1. baddeleyite-type hafnium dioxide, complex of a fluorine substitutional on oxygen and a hydrogen interstitial defect (F_O–Hᵢ), O site with 3 Hf ligands, mean bond length 2.08 Å, net spin moment 1 μB when the charge is +1 and 0 μB when it is 0, metastable geometry at charge 0: HSE06 (remark: one charge is never the lowest (negative U)) (+1/0) level relative to the valence band maximum 5.43 eV, (+1/0) level's depth below the conduction band minimum 0.29 eV
2. clean TiSi₂(001) with the C54 structure, reaction Hf(OiPr)4 → C12H27HfO4* + H* (by C-H scission; Hf(OiPr)4 = tetraisopropoxohafnium), supercell area 1.57 nm², p_gas = 10 Pa: transition-state theory on rev-vdW-DF2//r2SCAN+rVV10 (remark: this method missed its lab check on sticking probabilities; includes a rearrangement of the surface; the slab has a lower form; with estimated vibrations) activation energy for reaction out of the adsorbed state from the Arrhenius equation at 250 °C 0.90 eV, log10 of the surface reaction rate constant relative to the adsorbed state, k in s⁻¹, T = 250 °C 3.4
3. adsorbed OH on the (321) surface of molybdenum, in-plane cell area 1.11 nm²: rev-vdW-DF2 Φ(θ = 7.2 nm⁻²) 3.27 eV, average Bader charge per adsorbate at a coverage of 7.2 nm⁻² -0.61 e, Φ(θ = 9.0 nm⁻²) 2.89 eV, average Bader charge per adsorbate at a coverage of 9.0 nm⁻² -0.62 e, Φ(θ = 10.8 nm⁻²) 2.55 eV, average Bader charge per adsorbate at a coverage of 10.8 nm⁻² -0.62 e
4. H adatom on a freestanding 1T-phase SnSe₂ monolayer: dielectric-dependent range-separated hybrid r2SCAN favoured charge state q for EF in the middle of the gap 1 e, largest stable q (signed) 1 e, minimum stable charge state -1 e